Calculated properties

DFT-r2SCAN predicts that a substitutional O atom in diamond-cubic Ge (space group Fd-3m) (at the measured lattice, charge -1, C2v symmetry, atom: the defect's O, with 2 Ge as neighbours) has an angle between two O–Ge bonds at the central oxygen atom of 146 °.